## aqueous conversion of [Cd(C3H3O4)(H2O)5]⁺ (octahedral, singlet, ligand bound by 1 carboxyl O, protonated at carboxyl O) to [Cd(C3H3O4)(H2O)4]⁺ (octahedral, singlet, ligand bound by 2 carboxyl O, protonated at carboxyl O), balanced by liquid water; ligand, in any protonation state: malonate
PBE0-D3(BJ)/SMD//B3LYP-D4 with no outer waters results
remark: not checked against measurements
standard Gibbs energy change at 25 °C: 14.7 kJ/mol

## aqueous conversion of [ReO3(C3H3O4)(H2O)2] (distorted octahedral, singlet, ligand bound by 1 carboxyl O, protonated at carboxyl O) to [ReO3(C3H4O4)(OH)] (trigonal bipyramidal, singlet, ligand bound by 1 carboxyl O, protonated at carboxyl O ×2), balanced by liquid water; ligand, in any protonation state: malonate
LC-ωPBE-D3(BJ)/SMD//B3LYP-D4 with no outer waters results
remark: not checked against measurements
standard Gibbs energy change at 25 °C: -10.8 kJ/mol

## aqueous conversion of [Y(C10H12N2O8)(H2O)2]⁻ (dodecahedral, singlet, ligand bound by 2 amine N and 4 carboxyl O) to [Y(C10H12N2O8)(H2O)]⁻ (pentagonal bipyramidal, singlet, ligand bound by 2 amine N and 4 carboxyl O), balanced by liquid water; ligand, in any protonation state: ethylenediaminetetraacetate
LC-ωPBE-D3(BJ)/SMD//B3LYP-D4 with no outer waters results
remark: not checked against measurements
standard Gibbs energy change at 25 °C: 5.6 kJ/mol

## aqueous conversion of [Ce(C2H3O3)(H2O)7]²⁺ (dodecahedral, doublet, ligand bound by 1 carboxyl O, protonated at alcohol O) to [Ce(C2H3O3)(H2O)8]²⁺ (capped square antiprismatic, doublet, ligand bound by 1 carboxyl O, protonated at alcohol O), balanced by liquid water; ligand, in any protonation state: glycolate
LC-ωPBE-D3(BJ)/SMD//B3LYP-D4 with no outer waters results
remark: not checked against measurements
standard Gibbs energy change at 25 °C: 20.3 kJ/mol

## aqueous conversion of [CuF2(H2O)4]⁺ (octahedral, triplet) to [CuF2(H2O)3]⁺ (square pyramidal, singlet), balanced by liquid water
r²SCAN-D4/SMD//B3LYP-D4 with no outer waters results
remark: not checked against measurements
standard Gibbs energy change at 25 °C: 51.5 kJ/mol

## the aqueous conversion of [Ba(NH3)(H2O)8]²⁺ (capped square antiprismatic, singlet) to [Ba(NH3)(H2O)7]²⁺ (dodecahedral, singlet), balanced by liquid water
ωB97M-V/SMD//B3LYP-D4 with 12 explicit outer waters and a learned potential's vibrations results
remark: not checked against measurements; unsure by about 10 kJ/mol
standard Gibbs energy change at 25 °C: 17.0 kJ/mol

## aqueous conversion of [Sb(C2H4NO2)2(OH)(H2O)] (distorted pentagonal pyramidal, singlet, ligand bound by 2 amine N and 2 carboxyl O) to [Sb(C2H4NO2)2(OH)] (seesaw, singlet, ligand bound by 2 amine N and 1 carboxyl O), balanced by liquid water; ligand, in any protonation state: glycinate
ωB97M-V/SMD//B3LYP-D4 with no outer waters results
remark: not checked against measurements
standard Gibbs energy change at 25 °C: -2.4 kJ/mol

## aqueous conversion of [TeF3(OH)2]⁻ (distorted square pyramidal, singlet) to [TeOF3]⁻ (seesaw, singlet), balanced by liquid water
ωB97M-V/SMD//B3LYP-D4 with no outer waters results
remark: not checked against measurements
standard Gibbs energy change at 25 °C: 2.2 kJ/mol

## aqueous conversion of [Sn(NO3)(OH)(H2O)] (roughly pyramidal, with the ion at the apex, singlet, ligand bound by 2 O) to [Sn(NO3)(OH)(H2O)3] (square pyramidal, singlet, ligand bound by 1 O), balanced by liquid water; ligand, in any protonation state: nitrate
ωB97M-V/SMD//B3LYP-D4 with no outer waters results
remark: not checked against measurements
standard Gibbs energy change at 25 °C: 21.2 kJ/mol

## aqueous conversion of [Si(C9H6NO)(OH)4]⁻ (trigonal bipyramidal, singlet, ligand bound by 1 phenolic O) to [SiO(C9H6NO)(OH)2]⁻ (tetrahedral, singlet, ligand bound by 1 phenolic O), balanced by liquid water; ligand, in any protonation state: 8-hydroxyquinolinate
ωB97M-V/SMD//B3LYP-D4 with no outer waters results
remark: not checked against measurements
standard Gibbs energy change at 25 °C: -1.3 kJ/mol

## aqueous conversion of [Ce(C3H2O4)(OH)(H2O)4]⁺ (distorted pentagonal bipyramidal, singlet, ligand bound by 2 carboxyl O) to [CeO(C3H3O4)(H2O)5]⁺ (pentagonal bipyramidal, singlet, ligand bound by 1 carboxyl O, protonated at carboxyl O), balanced by liquid water; ligand, in any protonation state: malonate
r²SCAN-D4/SMD//B3LYP-D4 with no outer waters results
remark: not checked against measurements
standard Gibbs energy change at 25 °C: 30.8 kJ/mol

## aqueous conversion of [LaCl2(OH)(H2O)4] (distorted pentagonal bipyramidal, singlet) to [LaCl2(OH)(H2O)6] (tricapped trigonal prismatic, singlet), balanced by liquid water
PBE0-D3(BJ)/SMD//B3LYP-D4 with no outer waters results
remark: not checked against measurements
standard Gibbs energy change at 25 °C: 14.8 kJ/mol